Formula & Space group & Case & Functional & Calculated E$_{g}$ (direct) [eV] & experiment \\
\hline
NaLa2TaO6 & P21/c & +2.4% biaxial strain in the (100) plane & revTPSS & 4.215 & - \\
ScSF & P6$_{3}$/mmc & - & HSE12 & 2.906 & - \\
h-tungsten trioxide & P6/mmm & strained +2.25% in shear between [1-100] and [0001] & DD-PBE0 & 2.284 & unstrained WO3 (P21/c): smallest direct gap 3.5 eV (direct optical gap, photoelectrochemical) \\
BaGe$_{3}$S$_{4}$ & Cmmm & - & TPSS & 0.660 & - \\